Computed values

* GaPSiTe (P3m1): LDA (VWN) (remark: doubtful: the gap is so narrow that the bands may be crossed or inverted) calculated smallest direct gap 0.372 eV